We ran TASK on interstitial hydrogen near the interface between amorphous La2O3 and the underlying amorphous SiO2 (1.8 Å into the amorphous La2O3 from interface 2, bonded to 1 O at charge +1, bonded to 3 La at charge -1) (remark: one site in one model; shallow levels aren't counted; includes a wider rearrangement of the stack) and found that its thermodynamically stable charge state with E_F at the valence band maximum of amorphous La2O3 is 1 e and its most stable charge state when E_F lies at the CBM of a-La2O3 is -1 e.
We ran r2SCAN+rVV10 on the reaction O-H* + BCl3 + MeNH2 → O-BCl2* + MeNH2·HCl (first ligand exchange) on α-cristobalite SiO2(101) with a single-silanol surface concentration of 4.9 × 10¹⁴ cm⁻² (1.63 nm² cell) and found that its d_B–O (newly formed bond, final state) is 1.32 angstrom.
When a free-standing (001) film of 6 cation layers cut from θ (C2/m) Al2O3 (indexed on a 11.8 × 2.9 × 5.6 Å cell, 2×1 cell, with 1 NH3 taken up on each face per 34 Å² cell) is calculated with PBEsol on r2SCAN+rVV10 geometries (remark: not checked against measurements), the ΔE_ads per NH3 vs. the bare slab (exothermic if negative) is -1.854 eV.
When perovskite KNbO3 ((111) film at -2% biaxial strain, space group R3m) is calculated with PBEsol (remark: not checked against measurements), the strain energy relative to the unstrained cell is 44.4 meV per formula unit and the average in-plane normal stress (positive in tension) is -6.0 GPa.
We ran DD-r2SCAN on the silicon-niobium pair (Si_Hf–Nb_Hf) in monoclinic HfO2 (space group P21/c, monoclinic) (net spin 0 μB at charge +1 and 1 μB at charge 0) (remark: such values missed their lab check) and found that its vertical photoluminescence energy for electron capture at charge +1 is 1.19 eV and its vertical excitation energy from the defect level to the CBM, initial charge state 0 is 3.11 eV.
When the removal of one surface atom as GaF3(g) on (0001) surface of GaN with an F : top-Ga ratio of 3 : 4, loaded with 5.7 HF/nm² (1.05 nm² cell) is calculated with r2SCAN+rVV10 (remark: not checked against measurements; a rebuilt layer, which a real surface needn't reach; an upper bound; the polar slab has an unscreened field), the minimum removal energy over the sites sampled, any ligands coming from the surface is 4.37 eV.
We ran DD-PBE0 on HSE06 geometries on a vanadium-for-silicon substitution in Si2N2O (space group Cmc21, orthorhombic) (charge -1, spin 1, about C1 symmetry, nucleus: Si with 1 O at 1.64 Å and 3 N at 1.67 to 1.74 Å, 3.2 Å from the atom with the most spin) and found that its N↑ − N↓ in the atom's Voronoi cell is 0.007 electrons.
When an ordered monolayer of the carboxylic acid C12H25NO2 (R-COOH → RCOO* + H*, R = 11-aminoundecyl, H* on a surface anion) on bare anatase TiO2(101) slab is calculated with rev-vdW-DF2 (remark: this kind of calculation missed its lab check), the surface density that minimises the energy per adsorbed molecule (2.58, 3.45 and 5.17 compared) is 3.45 molecules/nm².
When AlH3(N(CH3)3) adsorbed on Al-terminated θ-CuAl2(001) precovered with 3.3 (Cp) per nm² (1.83 nm² cell) is calculated with optB88-vdW//rev-vdW-DF2 (remark: the same calculation in rev-vdW-DF2 missed its lab check on clean surfaces; the surface itself rearranges; an adsorbed state may be short-lived; the search may have missed a lower arrangement of the layer), the adsorption energy, with more negative values meaning stronger binding is -1.09 eV.
We ran r2SCAN ΔSCF on r2SCAN+rVV10 geometries on a C atom (in C4H12N2Si; bonded to 3 H and N; one of 4 alike) of the adsorbed product of the step N-SiH(NMe2)2* + H → N-Si(NMe2)2* + H2 (earlier: SiH(NMe2)3 binds at N-H and loses NMe2 as HNMe2) on β-Si3N4(0001) with 6.0 NH2 and 6.0 NH per nm² (coverage 0.67 per nm²) (remark: its lab check passed, but had no case like this; the product may have lower forms) and found that its binding energy E_b of the carbon 1s level with respect to the vacuum level of the surface without adsorbates (calibrated to one measured line) is 289.98 eV.
When an ordered monolayer of the carboxylic acid C11H5F17O2 (R-COOH → RCOO* + H*, R = 1H,1H,2H,2H-perfluorodecyl, H* on a surface anion) on adsorbate-free monoclinic ZrO2(001) surface (1.86 molecules per nm², 1 per cell) is calculated with rev-vdW-DF2 (remark: this kind of calculation missed its lab check; such changes were mostly too negative; the surface may rebuild to a lower form; includes a rearrangement of the surface), the coating-induced work function change Δφ from the vacuum level shift under flat-band conditions is -0.50 eV.
When the reaction HCOOH* → CHOH* + O* on Ru(0001) precovered with 5.9 Cl per nm² (1.02 nm² cell) is calculated with rev-vdW-DF2, the r(O···C) of the scissile bond in the transition structure is 1.77 angstrom, the abs(ν_imag) at the TS, rigid slab is 263 cm-1, the q_ads(TS), net Bader charge is -0.58 e and the zero-point energy correction to the forward activation energy is -0.04 eV.
We ran r2SCAN with HSE06 band edges on interstitial Mn in Cu2O (space group Pn-3m) (in the growth that favours it most, with chemical potentials relative to the elements of -3.22 eV for Mn) (remark: a lower state may be missing; not checked against measurements) and found that its formation energy in the +2 charge state with the Fermi level at the valence band maximum is 2.59 eV.
When a Ga atom (bonded to 5 O at 1.87 to 2.07 Å; bonded to the added O; 2.9 Å into the amorphous InGaZnO4 from the interface) at interstitial O (charge -2; 4.4 Å into the amorphous InGaZnO4 from the interface) in a stack of bilayer of a-SiO2 on top of a-InGaZnO4 is calculated with PBEsol ΔSCF on HSE06 geometries (remark: atoms' shifts narrowly missed their lab check; one small model of the interface; atoms move off their sites), the ΔBE (Ga 2p, same atom, with defect minus without) is -0.84 eV, the initial-state term of ΔE_B(Ga 2p) relative to the same atom in the defect-free model is -0.90 eV and the Ga 2p chemical shift due to final-state effects, relative to the same atom in the defect-free system is 0.06 eV.
When Al(CH3)3Cl* → Al(CH3)2Cl* + CH3* on W(110) is calculated with rev-vdW-DF2 (remark: this method missed its lab check; a bond is so stretched that an adsorbate may be little more than its pieces), the barrier height from the adsorbed reactant to the transition state is 0.03 eV.
When an ordered monolayer of the carboxylic acid C7HF5O2 (R-COOH → RCOO* + ½ H2, R = pentafluorophenyl) on bare Ni(111) (3.85 molecules per nm², 2 per cell) is calculated with r2SCAN+rVV10 on rev-vdW-DF2 geometries (remark: not checked against measurements; uncertain by about 0.2 μB), the adsorption-induced change in the spin magnetic moment of the ferromagnetic slab is 0.1 μB per molecule.